First-principles data

r²SCAN run on CsNiO2 (space group I4/mcm) finished: computed E_gap = 0.0 eV
HSE run on K2YCuSe3 (space group P21/m) finished: net magnetic moment μ = 0.0 μB/atom